Calculated properties

Calculations on the reaction Mo(cht)(CO)3 → Mo(cht)(CO)2* + CO (Mo(cht)(CO)3 = tricarbonyl(cycloheptatriene)molybdenum) at a full inhibitor layer of trimethoxy(propyl)silane (bound by Si(nPr)(OMe)3 + H* → SiC5H13O2* + CH4O; 2.8 per nm²), less one molecule per cell, on a-SiO2 slab with 4.1 surface OH per nm² (10 Pa gas pressure, 1.45 nm² cell) with transition-state theory on ωB97M-V//r2SCAN+rVV10 (remark: not checked against measurements; one patch of a glass that a learned potential made; the slab has a lower form; with estimated vibrations) yield a Arrhenius activation energy of desorption of the gaseous product (250 °C) of 0.24 eV and a log10 of the rate constant of desorption of the gaseous product in s⁻¹ (250 °C) of 11.3.